Computed values

Compound  System  Functional  Minimum La–N distance between central atom and ligand [Å]  max. central atom-ligand distance d(La-N) [Å]  Minimum N-La-N angle [deg]  Largest ∠N–La–N [deg]
gaseous La(NCO)3⁺  doublet, cation of: tris(isocyanato)lanthanum  ωB97X-D3(BJ)  2.208  2.357  62  110